First-principles data

Formula  System  Functional  Remark  E_th (thermochemical, 0 K) [eV]
gas-phase ion-pair formation e⁻ + BMe2(NSi2H6) → BMe2⁺ + NSi2H6⁻ + e⁻  -  CCSD(T)//ωB97X-D3(BJ)  not checked against measurements  8.86
gas-phase ion-pair formation e⁻ + InMe2(CF3) → InMe(CF3)⁺ + CH3⁻ + e⁻  -  ωB97M-V//ωB97X-D3(BJ)  not checked against measurements  9.48
the gas-phase ion-pair formation e⁻ + MoO2Cl(NMe2) → MoO2(NMe2)⁺ + Cl⁻ + e⁻  -  PBE0-D3(BJ)//ωB97X-D3(BJ)  not checked against measurements  8.79
electron-induced heterolytic dissociation Cr(CO)3 → Cr(CO)2⁻ + CO⁺ in the gas phase  -  B2GP-PLYP-D3(BJ)//ωB97X-D3(BJ)  not checked against measurements; a ground state's spin is unsure  14.65
gas-phase EI fragmentation pathway WO3 + e⁻ → WO2 + O⁺ + 2e⁻  -  B2GP-PLYP-D3(BJ)//ωB97X-D3(BJ)  not checked against measurements  19.99
gas-phase dissociative electron attachment e⁻ + Sn(O)Me2 → Sn(O)Me + CH3⁻  -  B2GP-PLYP-D3(BJ)//ωB97X-D3(BJ)  not checked against measurements  2.54
H atom elimination from YH2(OH) upon gas-phase electron capture to leave the YH(OH)⁻ anion  -  B2GP-PLYP-D3(BJ)//ωB97X-D3(BJ)  not checked against measurements  2.14
gas-phase dissociative ionization e⁻ + EtCOOH → CH2C(O)OH⁺ (rearranged) + CH3 + 2 e⁻  parent molecule: propionic acid  PBE0-D3(BJ)//ωB97X-D3(BJ)  -  11.94
gas-phase DEA channel RhCl(PF3) + e⁻ → RhCl + PF3⁻  -  ωB97M-V//ωB97X-D3(BJ)  not checked against measurements; a ground state's spin is unsure  2.00
gas-phase EI fragmentation pathway IrCl2Br2 + e⁻ → IrCl2Br + Br⁺ + 2e⁻  -  B2GP-PLYP-D3(BJ)//ωB97X-D3(BJ)  not checked against measurements; a ground state's spin is unsure  13.57
gas-phase dissociative ionization e⁻ + P(tBu)Cl2 → P(tBu)Cl⁺ + Cl + 2 e⁻  -  B2GP-PLYP-D3(BJ)//ωB97X-D3(BJ)  not checked against measurements  11.22
H⁻ formation from gaseous TaH4 by electron-induced ion-pair dissociation, leaving TaH3⁺  -  ωB97M-V//ωB97X-D3(BJ)  not checked against measurements  10.03
the gas-phase dissociative electron attachment e⁻ + BMe(NH2)2 → B(NH2)2 + CH3⁻  -  r²SCAN-D4//ωB97X-D3(BJ)  not checked against measurements  4.23
the gas-phase dissociative ionization e⁻ + MoClBr3 → MoClBr2 + Br⁺ + 2 e⁻  -  ωB97M-V//ωB97X-D3(BJ)  not checked against measurements  14.35
gas-phase EI fragmentation pathway V(O)H2 + e⁻ → V(O)H + H⁺ + 2e⁻  -  PBE0-D3(BJ)//ωB97X-D3(BJ)  not checked against measurements  15.92
the gas-phase dissociative ionization e⁻ + InCl(NH3) → InCl + NH3⁺ + 2 e⁻  -  CCSD(T)//ωB97X-D3(BJ)  not checked against measurements  10.55
gas-phase dissociative ionization e⁻ + SiMe3F → SiMe3⁺ + F + 2 e⁻  -  PBE0-D3(BJ)//ωB97X-D3(BJ)  not checked against measurements  12.84
gas-phase ion-pair formation e⁻ + CuCl(thf) → CuCl⁻ + THF⁺ + e⁻  thf: tetrahydrofuran  PBE0-D3(BJ)//ωB97X-D3(BJ)  not checked against measurements  9.06
gas-phase dissociative ionization e⁻ + Ga(tBu)3 → Ga(tBu)2⁺ + tBu + 2 e⁻  -  ωB97M-V//ωB97X-D3(BJ)  not checked against measurements  8.12
gas-phase dissociative ionization e⁻ + BHMe2 → BMe2 + H⁺ + 2 e⁻  -  r²SCAN-D4//ωB97X-D3(BJ)  not checked against measurements  17.79
gas-phase dissociative ionization e⁻ + ZrCl(NMe2) → Zr(NMe2)⁺ (rearranged) + Cl + 2 e⁻  -  B2GP-PLYP-D3(BJ)//ωB97X-D3(BJ)  not checked against measurements; a ground state's spin is unsure  10.92
the gas-phase dissociative electron attachment e⁻ + AsH2Me → AsHMe⁻ + H  -  r²SCAN-D4//ωB97X-D3(BJ)  not checked against measurements  2.18
gas-phase dissociative electron attachment e⁻ + SiH3(tBu) → SiH3 + tBu⁻  -  B2GP-PLYP-D3(BJ)//ωB97X-D3(BJ)  not checked against measurements  3.43
gas-phase ion-pair formation e⁻ + disilazane → NSi2H6⁺ (rearranged) + H⁻ + e⁻  -  B2GP-PLYP-D3(BJ)//ωB97X-D3(BJ)  not checked against measurements  9.81
gas-phase dissociative ionization e⁻ + GaMe(OSiMe3) → Ga(OSiMe3) + CH3⁺ + 2 e⁻  -  r²SCAN-D4//ωB97X-D3(BJ)  not checked against measurements  10.96
F⁻ production by DEA to gas-phase ClF4 with ClF3 as the neutral fragment  -  r²SCAN-D4//ωB97X-D3(BJ)  not checked against measurements  -2.13
I⁻ formation from gaseous TiOI2 by electron-induced ion-pair dissociation, leaving TiOI⁺  -  CCSD(T)//ωB97X-D3(BJ)  not checked against measurements; some of this molecule's thresholds have a large triples correction  7.96
the gas-phase dissociative electron attachment e⁻ + Pd(O2CH)2 → Pd(O2CH) + O2CH⁻  -  ωB97M-V//ωB97X-D3(BJ)  not checked against measurements  -0.23
gas-phase dissociative ionization e⁻ + MoCl3(PMe3)2 → MoCl3(PMe3) + PMe3⁺ + 2 e⁻  -  PBE0-D3(BJ)//ωB97X-D3(BJ)  not checked against measurements; a ground state's spin is unsure  9.17
dissociative ionization of gaseous MoF5(NH2) to MoF5⁺ + NH2 + 2e⁻ by electron impact  -  r²SCAN-D4//ωB97X-D3(BJ)  not checked against measurements  12.10
Cl⁻ production by DEA to gas-phase MnCl(CO) with Mn(CO) as the neutral fragment  -  ωB97M-V//ωB97X-D3(BJ)  not checked against measurements; a ligand is only loosely held, with no true bond  0.34
the gas-phase dissociative ionization e⁻ + CF3CH2OCF2CHF2 → CF3CH2OCF2 + CHF2⁺ + 2 e⁻  parent molecule: 1,1,2,2-tetrafluoroethyl 2,2,2-trifluoroethyl ether  B2GP-PLYP-D3(BJ)//ωB97X-D3(BJ)  this method's mean absolute error is over its lab check's limit  12.60